PbBaF6 [R-3m, #166], neutral point defect H_i, 24-atom supercell by PBEsol+D3(BJ) -> net spin moment of the cell 0.999 μB, largest spin moment on one atom 0.277 μB
SnNi2Sb [Pmmn, #59] by vdW-DF2 -> density of states within about 0.4 eV of the Fermi level 0.495 states/eV per atom
AgTeF6 [Fm-3m, #225], neutral point defect V_Ag, 32 atoms per supercell, pure elements as reference by GGA-PBEsol -> defect formation energy 0.57 eV
AgAuTa (110) surface [P4/nmm, #129], 4.0 Å slab by PET-MAD-S 1.6 (machine-learned potential) -> surface energy 1.70 J/m²
CuZrGeAs [P4/nmm, #129], point defect Ag_Cu, 1 in every 8 substituted by GGA-PBEsol -> substitution energy 0.62 eV
Mg14SiSb [P-6m2, #187], neutral point defect O_i, 32-atom supercell by r2SCAN+rVV10 -> density of states within about 0.4 eV of the Fermi level 0.320 states/eV per atom
Ru2BaGe2 (010) surface [Fddd, #70], 15.7 Å slab by r2SCAN+SOC -> density of states within about 0.2 eV of the Fermi level 0.517 states/eV per atom
Nb3ZrC3 [R3m, #160], point defect Hf_Zr, 1 in every 4 substituted by vdW-DF-C09 (remark: doubtful: it includes the strain energy of another functional's geometry) -> substitution energy -0.05 eV
IrO2 [P42/mnm] by r²SCAN -> density of states within about 0.2 eV of the Fermi level 0.478 states/eV per atom
HgGa2Se2Te2 [C2], neutral Ar interstitial, 35-atom cell, from the pure elements by PET-OMAD-S (machine-learned potential) -> defect formation energy 2.09 eV
W4Se7S [Cm] by GFN1-xTB (tight binding) (remark: doubtful: it includes the strain energy of another functional's geometry) -> energy of mixing from WSe2 and WS2 in the P63/mmc structure -5.457 meV/atom
Pr2O2Te (100) surface [I4/mmm, #139], 5.9 Å slab by MACE-MPA-0 (machine-learned potential) -> surface energy 1.16 J/m²
Zn2CdMgTe4 [Pm, #6], point defect As_Te (next to 1 Cd, 2 Mg and 1 Zn), 25% As doping by GGA-PBEsol -> calculated widest gap near the Fermi level 1.005 eV, calculated gap between filled and empty levels 0.000 eV
GaZrSc2N [P4/mmm, #123], neutral point defect Zr_i, 30 atoms per supercell, pure elements as reference by optB86b-vdW (remark: doubtful: it includes the strain energy of another functional's geometry) -> defect formation energy 3.83 eV
SnPd2Ti, (100)-oriented slab, ~8 Å slab cut parallel to {110} of the tetragonal parent structure, with Ni occupying the outermost Pd sites by r²SCAN (remark: doubtful) -> work function 4.14 eV
KMnF3 [P21/m], (001) surface, 8.8 Å film by GGA-PBEsol (remark: not the ground state) -> surface energy 0.42 J/m²
Zn2Ca2Sr (100) surface [I4/mmm, #139], 4.9 Å slab by HSE -> calculated band gap 0.00 eV
trigonal Se [P3_121, #152], point defect Sb_Se, 1 in every 27 substituted by r2SCAN+D3(BJ) (remark: doubtful) -> substitution energy 0.17 eV
hexagonal perovskite Nb4Ba5O15, point defect Bi_Nb (6-fold site), 1 in every 4 substituted by optB88-vdW (remark: doubtful: it includes the strain energy of another functional's geometry) -> substitution energy 7.71 eV
PtZr2Ge2 (100) surface [P4/mbm, #127], 13.1 Å slab by HSE -> calculated band gap 0.00 eV
W3TaS3Se5 [Cm, #8], neutral point defect V_Se (site 1 of 5), 24-atom supercell by HSE -> density of states within about 0.4 eV of the Fermi level 0.255 states/eV per atom
AlOsMoLi (110) surface [F-43m, #216], 4.3 Å slab by HSEsol (remark: doubtful: it includes the strain energy of another functional's geometry) -> surface energy 2.55 J/m²
Mn2CdBr6 [C2/m, #12] by TM (remark: doubtful) -> hole mass (harmonic mean over directions) 1.892 m_e
ZrYBa2O6 [C2/m, #12], neutral point defect V_O (4-fold site), 30-atom supercell by r²SCAN -> mean outward shift of the defect site's first shell of neighbours 0.150 Å, largest shift of a host atom 0.636 Å
PtRuP, (110)-oriented slab, approximately 8 Å thick, with Ir on the outermost Pt sites by r²SCAN -> work function 4.90 eV
InFe2Nb (110) surface [Fm-3m, #225], 6.4 Å slab by HISS -> largest spin moment on one atom 3.094 μB
CrMnIrSi [F-43m], (110) surface, 6.2 Å film by r²SCAN (remark: doubtful: it includes the strain energy of another functional's geometry) -> surface energy 2.36 J/m²
Bi2CsBr7 [P-1, #2] by GGA-PBEsol -> calculated widest gap near the Fermi level 2.756 eV, calculated gap between filled and empty levels 2.756 eV
Ag2Te2Se (100) surface [C2/m, #12], 13.8 Å slab by TASK -> work function 4.95 eV
GaFe5 [C2/m, #12] by r²SCAN -> shortest distance between two atoms 2.433 Å
Ag2CuSbSe4 [I-42m], Li substituting for Ag, 1 in 8 by BEEF-vdW -> density of states within about 0.4 eV of the Fermi level 0.398 states/eV per atom
thortveitite-type Sc2Si2O7, point defect Er_Sc, 1 in every 8 substituted by GGA-PBEsol -> calculated widest gap near the Fermi level 2.803 eV, calculated gap between filled and empty levels 0.754 eV